Within r²SCAN+rVV10, a free-standing θ-Al2O3(001) slab (C2/m) with 5 cation layers (Miller indices referred to a 11.8 × 2.9 × 5.6 Å cell, clean surface) (remark: not checked against measurements) is found to have a mean M–(μ_4-O) bond distance on the face with the higher vacuum energy level of 1.98 Å and a mean Bader charge on O atoms coordinated to 4 cations on the higher-vacuum-level face of -1.68 e.